First-principles data

## GaN, molybdenum interstitial (Mo$_\text{i}$), charge +1, spin 1/2, about C3v symmetry, nucleus: Ga with 4 N at 1.82 to 2.20 Å and 1 Mo at 2.30 Å, 2.3 Å from the atom with the most spin, mean of 3 alike
PBEsol on HSE06 geometries results
remark: the isotropic part lacks core polarization
isotropic hyperfine parameter a(⁶⁹Ga): -56.0 MHz
Ga-69 dipolar hyperfine constant A$_{dip}$ (A∥ = A$_{iso}$ + 2A_dip): 1.98 MHz